harmonic transition-state theory on r2SCAN+rVV10//rev-vdW-DF2 predicts that the Langmuir–Hinshelwood step N₂H₄* + O* → NH₂NH* + OH* on the (0001) surface of Ru precovered with 5.9 O per nm² (1.02 nm² of surface per periodic cell) (remark: the same calculation in rev-vdW-DF2 missed its lab check on clean surfaces' barriers; a lower minimum lies just before the saddle) has a log10 of the site-normalized forward rate constant in s⁻¹ at unit coverages, 200 °C of 10.3, a log10 of the site-normalized forward rate constant in s⁻¹ at unit coverages, 300 °C of 10.6 and a log10 of the site-normalized forward rate constant in s⁻¹ at unit coverages, 400 °C of 10.8.